Computed values

| Compound | System | Method | Remark | Gibbs energy barrier at 25 °C (largest rise from the reactants or any minimum reached first) [kJ/mol] | Log10 of the Eyring rate per bond in s⁻¹ (25 °C, 1 mol/L of etchant) |
|---|---|---|---|---|---|
| aqueous oxidation of the Si-H bond of Si-H at a corner of a ten-atom cage cut from silicon and capped with H, as on a (111) face (a cluster model of silicon) by HO2⁻ | 3 extra explicit H2O, [etchant] = 1 M, multistep oxidation pathway | r2SCAN-D4/SMD//B3LYP-D4 | this method missed its lab check | 39.0 | 6.0 |